With r2SCAN ΔSCF, we obtain for a Zn atom (neighbours O at 1.91, 1.93 and 2.02 Å; H at 1.82 Å; nearest metal Zn at 3.00 Å; 1.82 Å from the defect) at interstitial H (charge -1; as H on metal; nearest metals Zn at 1.8 Å, In at 2.0 Å, Zn at 2.0 Å, Ga at 3.1 Å and Zn at 3.6 Å) in amorphous In-Ga-Zn oxide (In:Ga:Zn = 1:3:2) (remark: not checked against measurements; a learned potential made the glass; usually not the lowest form at this charge; includes a lasting rearrangement of the glass; without the cell's charged background, about 0.2 eV higher per unit of positive charge) a XPS chemical shift ΔEb of the Zn 2p level relative to its mean in the defect-free film of 0.12 eV.
With RPBE on rescaled r2SCAN geometries, we obtain for a freestanding 1.16-nm-thick (0001)-oriented thin film of hexagonal IrAl3 (space group P6_3/mmc, no. 194) (9 atomic planes, both surfaces ending in Al 1.32 Å above the adjacent Al/Ir plane as cut, [11-20] transport direction, at 300 K) (remark: not checked against measurements) a ballistic-limit G/W (chemical potential shift Δμ = -0.2 eV) of 7.07 G₀/nm, a ballistic-limit G/W (chemical potential shift Δμ = -0.1 eV) of 6.61 G₀/nm, a ballistic-limit G/W (chemical potential shift Δμ = +0.1 eV) of 5.41 G₀/nm and a ballistic-limit G/W (chemical potential shift Δμ = +0.2 eV) of 5.12 G₀/nm.
Calculations on Te-site-doped 2H-MoTe2 (P63/mmc) with an atomic ratio S/(Te + S) of 1% (2.6×10²⁰ cm⁻³) (periodically doped bulk layered solid, neutral dopants, cell held at the pristine r2SCAN+rVV10 size and shape, no spin-orbit interaction) with TASK on r2SCAN+rVV10 geometries (remark: not checked against measurements) yield a calculated undoped host band gap of 1.086 eV and a calculated bandgap from the top of the filled bands to the bottom of the empty bands in the doped cell, on the sampled k-mesh of 1.072 eV.
Calculations on the adsorbed product of the step SiH3(NiPr2) → SiH3* + NiPr2* on bare rutile-phase TiO2 (110) substrate (adsorbed at a surface density of 0.87 × 10¹⁴ per cm²) with r2SCAN on r2SCAN+rVV10 geometries (remark: the product may have lower forms) yield a change in vacuum level on adsorption (after minus before) of -1.08 eV.